DFT results

## GeBiSbTe₄, 2D sheet, -0.5% equibiaxial in-plane strain
WC results
computed VBM–CBM gap: 0.4 eV

## TaWC₂ (space group P4/mmm, #123), under biaxial strain of -1.5% in the (001) plane
RPBE results
computed VBM–CBM gap: 0.0 eV

## V2WCN2 (space group Pm), on the lattice of Ta2WCN2
WC results
computed VBM–CBM gap: 0.0 eV

## Sr₂AlTaO₆ (space group P4/mmm, #123), under biaxial strain of +1.5% in the (001) plane
HSE06@PBE results
computed VBM–CBM gap: 3.0 eV

## InScO₃ (space group Cm, #8)
GW (G0W0@PBE) results
computed VBM–CBM gap: 4.1 eV

## BaSr₂TiMoO₈ (space group R3m, #160)
HSE06 hybrid DFT results
computed VBM–CBM gap: 4.2 eV

## BN (space group P6₃/mmc, #194), relaxed from the NiAs structure type
HSE06@PBE results
computed VBM–CBM gap: 2.6 eV
observed: BN (hexagonal, P63/mmc): band gap = 6.4 eV (approximate)

## ordered Ge₀.₅Si₀.₅O₂ (space group P-3m1, #164), 4 GPa
HSE06@PBE results
computed VBM–CBM gap: 5.9 eV

## TaReS₂Se₂ (space group P-6m2, #187)
DFT (PBEsol) results
computed VBM–CBM gap: 0.0 eV

## AlGa₂As₃ (space group P3m1, #156)
BLYP results
computed VBM–CBM gap: 0.7 eV

## Li₄PCl (space group R-3m, #166), under biaxial strain of +2% in the (0001) plane
revPBE+D3(BJ) results
computed VBM–CBM gap: 1.0 eV

## BaCaYBiO₆ (space group F-43m, #216), cell parameters taken from BaCaYNbO₆
DFT (PBEsol) results
computed VBM–CBM gap: 2.6 eV

## Pb₂SnZrO₆ (space group Fm-3m, #225)
DFT (PBE) results
computed VBM–CBM gap: 2.5 eV

## Ti₄O₅ (space group I4/m, #87)
PW91 results
computed VBM–CBM gap: 0.0 eV

## Al4PAs3 (space group Pmm2)
GW (G0W0@PBE) results
computed VBM–CBM gap: 1.9 eV

## WSb (space group P63/mmc)
DFT (PBE) results
computed VBM–CBM gap: 0.0 eV

## YScSi₂O₇ (space group C2, #5), under biaxial strain of +1.6% in the (100) plane
r2SCAN meta-GGA results
computed VBM–CBM gap: 5.4 eV

## GaTe, 2D sheet
HSE06@PBE results
computed VBM–CBM gap: 2.2 eV

## cubic Li₃Sb, cell parameters taken from Li₃Bi
PBE0 results
computed VBM–CBM gap: 1.6 eV
observed: unstrained Li3Sb (β, Fm-3m): band gap = 1.25 eV

## sinoite (Si₂N₂O), +2% strain along the [100] axis, no transverse cell relaxation
GW (G0W0@PBE) results
computed VBM–CBM gap: 6.7 eV

## HfZrO4 (space group P-4m2)
HSE06@PBE results
computed VBM–CBM gap: 6.3 eV

## Ag₂CuGa (space group P4/mmm, #123), 16 GPa
DFT (PBEsol) results
computed VBM–CBM gap: 0.0 eV

## ordered Ge₁.₅Si₁.₅N₄ (space group P-6, #174), under biaxial strain of -3% in the (0001) plane
LAK results
computed VBM–CBM gap: 4.3 eV

## TiSi₅N₈ (space group I-4, #82), 6 GPa
DFT-LDA results
computed VBM–CBM gap: 2.8 eV